Formula; System; Theory; Remark; E(TS) − E(adsorbed reactants) [eV]; Transition-state energy relative to the separated reactants [eV]; Reverse barrier from the adsorbed products [eV]
(111) surface of silicon with every outermost atom terminated by a single hydrogen atom; etch step (*Si)GeHCl2 + H2O(g) → *SiH + GeHCl2(OH)(g) (H2O breaking the last Ge-Si back bond), simulation cell of 1.15 nm²; r2SCAN+rVV10; this method missed its lab check on barriers; 2.02; 1.75; 1.71